Simulation summary

c-indium(III) oxide, carbon–tungsten complex (C_O–W_In), charge +1, on the In site with 6 O at 2.13 to 2.23 Å by DFT-r2SCAN => q_Bader(In) for one atom 3.9 Å from the defect center 1.93 e, q_Bader(In) for one atom 4.3 Å from the defect center 1.93 e, q_Bader(O) for one atom 4.8 Å from the defect center -1.27 e
amorphous SiO2 containing one OH for every six silicon atoms (simulated as Si36O75H6), reaction Si-O + H2S → Si-SH + H-O of one molecule with one Si-O bond, at one 1.61 Å bond picked as typical, with the attacked Si bonded to 4 O, and the leaving O to 2 Si at an angle of 156° to the bond by r2SCAN on r2SCAN+rVV10 geometries (remark: the same calculation in r2SCAN+rVV10 missed its lab check on reaction energies; the glass is a bond-switching model) => E(product) − E(empty glass) − E(free molecule) 1.60 eV